Calculated properties

formula; case; theory; remark; result
supported Ir cluster of 2 atoms on α-SiO2(101) (cristobalite) with 4.9 single SiOH/nm²; lowest-lying isomer found, unreacted with the support; r²SCAN+rVV10; "this method missed its lab check; rests on an intact structure that is metastable against reacting with the surface"; "energy per atom relative to the bulk metal 4.73 eV; binding energy per atom against free atoms (positive if bound) 2.85 eV"
amorphous In-Ga-Zn oxide (In:Ga:Zn = 2:1:1); "O atom (bonded to 1 In, 1 Ga and 2 Zn; 3.88 Å from the defect) at an O vacancy holding one H (charge +1; as H on metal; the missing O was bonded to 2 Ga and 1 Zn; nearest metals Ga at 1.9 Å, Zn at 1.9 Å, Ga at 2.4 Å, Ga at 2.4 Å and Ga at 3.4 Å)"; LAK on r²SCAN geometries; "such values missed their lab check; a learned potential made the glass"; quadrupole coupling C_Q of ¹⁷O 2.18 MHz
an isolated pair of neutral C and In atoms; lowest electronic state found, head-on collision, by centre-of-mass energy; scalar-relativistic Hartree-Fock; not checked against measurements; "distance of closest approach (at 1000 eV) 0.4222 Å; distance of closest approach (at 3000 eV) 0.2696 Å"
bulk SiGe (F-43m) in which 3.7% of the silicon sites are occupied by boron (impurity density 8.7×10²⁰ cm⁻³); ordered alloy, neutral dopants in a periodic supercell, undoped r2SCAN lattice parameters, without SOC; HSE06 on r²SCAN geometries; not checked against measurements; Fermi level below the valence band edge (undoped host with as many holes in jellium) 0.334 eV
polar o-phase (Pca21) HfO2 (100) film with 6 layers of metal ions and vacuum on both sides; polar c axis, coverage of 4 H2O per 25 Å² on each face; r²SCAN+rVV10; not checked against measurements; "mean bond length of O bound to 3 cations (at the surface) 2.12 Å; mean Bader charge of O bound to 3 cations (at the surface) -1.33 e; mean bond length of OH bound to 1 cation (at the surface) 2.14 Å; mean Bader charge of OH bound to 1 cation (at the surface) -0.70 e; mean bond length of OH bound to 2 cations (at the surface) 2.13 Å; mean Bader charge of OH bound to 2 cations (at the surface) -0.67 e"
amorphous In-Ga-Zn oxide (In:Ga:Zn = 4:1:1); "O atom (bonded to 3 In and 1 Zn; 3.50 Å from the defect) at an O vacancy holding one H (charge +1; as H on metal; the missing O was bonded to 4 In; nearest metals In at 2.0 Å, In at 2.1 Å, In at 2.2 Å, In at 2.8 Å and In at 3.7 Å)"; HSE06 on r²SCAN geometries; "such values missed their lab check; a learned potential made the glass"; quadrupole coupling C_Q of ¹⁷O 1.69 MHz
SiH2I2* → SiH2I* + I* on the Si-terminated TaSi2(10-12) surface; -; r²SCAN+rVV10//rev-vdW-DF2; "not checked against measurements; the surface itself rearranges"; reaction energy (each species adsorbed separately) -1.03 eV
a-In–Ga–Zn–O with cation ratio In:Ga:Zn = 1:3:2; "Zn atom (neighbours O at 1.93, 1.99, 2.06, 2.11 and 2.14 Å; nearest metal Ga at 2.81 Å; 4.71 Å from the defect) at an O vacancy (charge +1; the missing O was bonded to 2 Ga and 1 Zn; nearest metals Ga at 1.6 Å, Zn at 1.9 Å, Ga at 2.5 Å, Ga at 3.0 Å and In at 3.5 Å)"; HSE06 on r²SCAN geometries; "a learned potential made the glass; it may ionize in a larger cell; this form is never the stable one in HSE06"; "net s spin on the atom (in its PAW sphere) 0.005 electrons; net p spin on the atom (in its PAW sphere) 0.002 electrons; net d spin on the atom (in its PAW sphere) 0.001 electrons"
polar Pca2₁ ZrO2 with cation-site fractions of 6.25% Y and 6.25% Nb; (001) epitaxial film, +2% biaxial strain, alloy modeled by one Zr28Y2Nb2O64 SQS; DFT (LDA); not checked against measurements; "lattice constant a 5.321 Å; lattice constant b 5.124 Å; lattice constant c 4.973 Å"
gas-phase reaction InF3(NCMe) → InF3 + MeCN; NCMe: acetonitrile; a collision-limit estimate on CCSD(T)//PBE0-D3(BJ); not checked against measurements; "log10 of an upper bound on the high-pressure rate constant in s⁻¹ (200 °C) 4.7; log10 of an upper bound on the high-pressure rate constant in s⁻¹ (300 °C) 6.8; log10 of an upper bound on the high-pressure rate constant in s⁻¹ (400 °C) 8.3"
substitutional Ir on one Si site 4.4 Å below the Si-terminated C54-TiSi2(111) surface; lattice constants ordered a < b < c; BEEF-vdW on rescaled rev-vdW-DF2 geometries; "the same calculation in rev-vdW-DF2 missed its lab check on pure metals; the clean surface is partly reconstructed"; substitution energy (Ir taken from solid Ir, Si returned to solid Si) 0.58 eV
N2O adsorbed on Si(111), with one CH3 on each top Si atom; coverage 0.87 per nm², intact; r²SCAN+rVV10; at best metastable, as a reacted form is lower in r2SCAN+rVV10; "deformation energy of the surface 0.00 eV; deformation energy of the adsorbate 0.00 eV; interaction energy of the deformed adsorbate and surface -0.16 eV; nonlocal dispersion term of the adsorption energy -0.10 eV; zero-point energy change on adsorption 0.01 eV; highest harmonic wavenumber of the adsorbate 2338 cm-1"